DFT results

According to rev-vdW-DF2, atomic C adlayer on W(110) (slab area 1.14 × 10⁻¹⁴ cm² per cell) (remark: lies above a mixture of thinner and denser layers in rev-vdW-DF2) has an average formation energy per adsorbed species at 5.3 per square nanometre, relative to CH4 and H2 in the gas phase of 0.81 eV.
At the r2SCAN+rVV10//rev-vdW-DF2 level, an adlayer of TaCp on N-terminated ε-TaN(10-11) (slab area 1.96 × 10⁻¹⁴ cm² per cell) (remark: not checked against measurements) shows a mean energy of formation per adsorbate from Ta(s), CH4(g) and H2(g) at 3.6 per nm² of 4.58 eV and a mean energy of formation per adsorbate from Ta(s), CH4(g) and H2(g) at 4.1 per nm² of 4.72 eV.
According to optB88-vdW//rev-vdW-DF2, Al/Sc-terminated Al3Sc(111) with additional Al adatoms on top (slab area 1.16 × 10⁻¹⁴ cm² per cell) (remark: not checked against measurements; at best metastable in rev-vdW-DF2; lies above a mixture of thinner and denser layers in rev-vdW-DF2) has an adsorbate formation energy averaged over the layer, 15.5 nm⁻², taking Al(s) as the zero of energy for Al of -0.03 eV.
At the optB88-vdW//rev-vdW-DF2 level, CH3O adsorbed on Cu(111) (slab area 0.9 × 10⁻¹⁴ cm² per cell) (remark: a forced packing, past saturation) shows an average formation energy per adsorbate at a coverage of 12.2 nm⁻², relative to gas-phase CH4, H2O and H2 of 1.75 eV.
At the RPBE//rev-vdW-DF2 level, SiH adsorbed on Rh(111) (slab area 1.01 × 10⁻¹⁴ cm² per cell) (remark: the surface itself rearranges) shows an average formation energy per adsorbed species at 11.9 per square nanometre, relative to SiH4 and H2 in the gas phase of -1.07 eV.
According to RPBE//rev-vdW-DF2, an adlayer of SiH on Mo(321) (1.11 nm² cell) (remark: at best metastable in rev-vdW-DF2) has an average formation energy per adsorbed species at 16.2 per square nanometre, relative to SiH4 and H2 in the gas phase of -0.51 eV.
At the optB88-vdW//rev-vdW-DF2 level, CH adsorbed on Ni(111) (slab area 0.85 × 10⁻¹⁴ cm² per cell) (remark: not checked against measurements) shows an average formation energy per adsorbed species at 14.2 per square nanometre, relative to CH4 and H2 in the gas phase of 1.52 eV, an average formation energy per adsorbed species at 15.3 per square nanometre, relative to CH4 and H2 in the gas phase of 1.61 eV, an average formation energy per adsorbed species at 16.5 per square nanometre, relative to CH4 and H2 in the gas phase of 1.71 eV and an average formation energy per adsorbed species at 18.9 per square nanometre, relative to CH4 and H2 in the gas phase of 1.89 eV.
According to r2SCAN+rVV10//rev-vdW-DF2, an overlayer of CH on Si-terminated NiSi2(111) (slab area 1.15 × 10⁻¹⁴ cm² per cell) (remark: not checked against measurements) has an average formation energy per adsorbed species at 0.9 per square nanometre, relative to CH4 and H2 in the gas phase of 2.12 eV.
At the RPBE//rev-vdW-DF2 level, the NH-covered Si-terminated C49-TiSi2(021) surface (cell axes a < c < b) (slab area 1.36 × 10⁻¹⁴ cm² per cell) (remark: not checked against measurements) shows an average formation energy per adsorbed species at 0.7 per square nanometre, relative to NH3 and H2 in the gas phase of -0.35 eV, an average formation energy per adsorbed species at 2.2 per square nanometre, relative to NH3 and H2 in the gas phase of -0.29 eV, an average formation energy per adsorbed species at 3.7 per square nanometre, relative to NH3 and H2 in the gas phase of -0.24 eV, an average formation energy per adsorbed species at 5.9 per square nanometre, relative to NH3 and H2 in the gas phase of -0.19 eV and an average formation energy per adsorbed species at 7.4 per square nanometre, relative to NH3 and H2 in the gas phase of -0.11 eV.
At the r2SCAN+rVV10//rev-vdW-DF2 level, CHC adsorbed on Si-terminated tetragonal MoSi2(112) (slab area 1.24 × 10⁻¹⁴ cm² per cell) (remark: not checked against measurements; the surface itself rearranges) shows an average formation energy per adsorbed species at 9.7 per square nanometre, relative to CH4 and H2 in the gas phase of 3.60 eV and an average formation energy per adsorbed species at 12.1 per square nanometre, relative to CH4 and H2 in the gas phase of 3.96 eV.
At the RPBE//rev-vdW-DF2 level, SiCl/δ-Ni2Si(100), Ni-terminated surface (lattice constants c > a > b) (slab area 1.05 × 10⁻¹⁴ cm² per cell) (remark: not checked against measurements) shows an average formation energy per adsorbate at a coverage of 1.0 nm⁻², relative to gas-phase SiH4, HCl and H2 of -1.43 eV, an average formation energy per adsorbate at a coverage of 5.7 nm⁻², relative to gas-phase SiH4, HCl and H2 of -1.29 eV, an average formation energy per adsorbate at a coverage of 7.6 nm⁻², relative to gas-phase SiH4, HCl and H2 of -1.28 eV, an average formation energy per adsorbate at a coverage of 8.6 nm⁻², relative to gas-phase SiH4, HCl and H2 of -1.09 eV, an average formation energy per adsorbate at a coverage of 9.6 nm⁻², relative to gas-phase SiH4, HCl and H2 of -0.93 eV and an average formation energy per adsorbate at a coverage of 10.5 nm⁻², relative to gas-phase SiH4, HCl and H2 of -0.72 eV.
According to r2SCAN+rVV10//rev-vdW-DF2, an adlayer of NH2 on Al/Rh-terminated RhAl(110) (1.01 nm² cell) (remark: not checked against measurements; the surface itself rearranges; at best metastable in rev-vdW-DF2; a forced packing, past saturation) has an average formation energy per adsorbed species at 15.8 per square nanometre, relative to NH3 and H2 in the gas phase of 0.41 eV.
At the r2SCAN+rVV10//rev-vdW-DF2 level, Cl/RuAl(110) adlayer system with atomic Cl on the mixed Al/Ru termination (slab area 1.01 × 10⁻¹⁴ cm² per cell) (remark: not checked against measurements; the slab's lower magnetic state isn't used) shows an adsorbate formation energy averaged over the layer, 10.9 nm⁻², with the chemical potential set by Cl2(g) of -2.05 eV and an adsorbate formation energy averaged over the layer, 11.8 nm⁻², with the chemical potential set by Cl2(g) of -1.89 eV.
At the rev-vdW-DF2 level, (CH3)3CN adsorbed on Si-terminated tetragonal WSi2(112) (slab area 1.66 × 10⁻¹⁴ cm² per cell) (remark: not checked against measurements; lies above a mixture of thinner and denser layers in rev-vdW-DF2) shows an average formation energy per adsorbate at a coverage of 3.0 nm⁻², relative to gas-phase CH4, NH3 and H2 of 2.10 eV.
According to optB88-vdW//rev-vdW-DF2, an adlayer of NH2 on Ru(0001) (1.02 nm² cell) (remark: lies above a mixture of thinner and denser layers in rev-vdW-DF2) has an average formation energy per adsorbed species at 5.9 per square nanometre, relative to NH3 and H2 in the gas phase of -0.64 eV.
According to RPBE//rev-vdW-DF2, atomic N adlayer on Si-terminated NbSi2(10-12) (slab area 1.53 × 10⁻¹⁴ cm² per cell) (remark: not checked against measurements) has an adsorbate formation energy averaged over the layer, 0.7 nm⁻², with the chemical potential set by N2(g) of -0.74 eV.
At the rev-vdW-DF2 level, F-adatom-covered β-Mo2N(001) (Mo/N-terminated) (slab area 1.08 × 10⁻¹⁴ cm² per cell) (remark: not checked against measurements; the surface itself rearranges; at best metastable in rev-vdW-DF2; may be far too high, as forms that rebuild the surface were set aside) shows an adsorbate formation energy averaged over the layer, 20.4 nm⁻², with the chemical potential set by F2(g) of -3.06 eV.
At the r2SCAN+rVV10//rev-vdW-DF2 level, an adlayer of CH on Ir(211) (1.09 nm² cell) shows an average formation energy per adsorbed species at 12.8 per square nanometre, relative to CH4 and H2 in the gas phase of 1.06 eV, an average formation energy per adsorbed species at 14.6 per square nanometre, relative to CH4 and H2 in the gas phase of 1.28 eV and an average formation energy per adsorbed species at 16.4 per square nanometre, relative to CH4 and H2 in the gas phase of 1.44 eV.
At the r2SCAN+rVV10//rev-vdW-DF2 level, γ-TiAl(110) (Al termination) with a NH adlayer (slab area 1.37 × 10⁻¹⁴ cm² per cell) (remark: not checked against measurements; the surface itself rearranges; may be far too high, as forms that rebuild the surface were set aside; the slab's lower magnetic state isn't used) shows an average formation energy per adsorbed species at 15.3 per square nanometre, relative to NH3 and H2 in the gas phase of -0.84 eV.
At the optB88-vdW//rev-vdW-DF2 level, an adlayer of CN on Ru/Si-terminated CsCl-type RuSi(110) (0.97 nm² cell) (remark: not checked against measurements; lies above a mixture of thinner and denser layers in rev-vdW-DF2) shows an average formation energy per adsorbate at a coverage of 5.1 nm⁻², relative to gas-phase CH4, NH3 and H2 of 2.69 eV.
At the optB88-vdW//rev-vdW-DF2 level, an acac adlayer on Al/Ni-terminated NiAl(110) (0.94 nm² cell, acac: acetylacetonate) (remark: not checked against measurements) shows an average formation energy per adsorbate at a coverage of 1.1 nm⁻², relative to gas-phase CH4, H2O and H2 of 3.70 eV, an average formation energy per adsorbate at a coverage of 2.1 nm⁻², relative to gas-phase CH4, H2O and H2 of 3.60 eV, an average formation energy per adsorbate at a coverage of 3.2 nm⁻², relative to gas-phase CH4, H2O and H2 of 3.76 eV and an average formation energy per adsorbate at a coverage of 4.3 nm⁻², relative to gas-phase CH4, H2O and H2 of 4.16 eV.
According to r2SCAN+rVV10//rev-vdW-DF2, an adlayer of ScCp on Sc/Si-terminated ScSi(010) (axes c < a < b) (slab area 1.16 × 10⁻¹⁴ cm² per cell) (remark: not checked against measurements; at best metastable in rev-vdW-DF2; may be too high, as it was run without spin) has a mean energy of formation per adsorbate from Sc(s), CH4(g) and H2(g) at 5.2 per nm² of 4.82 eV.
At the r2SCAN+rVV10//rev-vdW-DF2 level, the Si-terminated IrSi(011) surface with adsorbed H atoms (lattice axes b < a < c) (slab area 1.57 × 10⁻¹⁴ cm² per cell) (remark: not checked against measurements; at best metastable in rev-vdW-DF2) shows an adsorbate formation energy averaged over the layer, 20.3 nm⁻², with the chemical potential set by H2(g) of -0.30 eV, an adsorbate formation energy averaged over the layer, 22.9 nm⁻², with the chemical potential set by H2(g) of -0.19 eV and an adsorbate formation energy averaged over the layer, 23.5 nm⁻², with the chemical potential set by H2(g) of -0.14 eV.
At the r2SCAN+rVV10//rev-vdW-DF2 level, Si adatom overlayer on Co/Si-terminated CoSi(100) (slab area 1.17 × 10⁻¹⁴ cm² per cell) (remark: not checked against measurements; lies above a mixture of thinner and denser layers in rev-vdW-DF2; the slab's lower magnetic state isn't used) shows an average formation energy per adsorbed species at 5.1 per square nanometre, relative to SiH4 and H2 in the gas phase of -0.35 eV, an average formation energy per adsorbed species at 7.7 per square nanometre, relative to SiH4 and H2 in the gas phase of -0.36 eV and an average formation energy per adsorbed species at 10.2 per square nanometre, relative to SiH4 and H2 in the gas phase of -0.35 eV.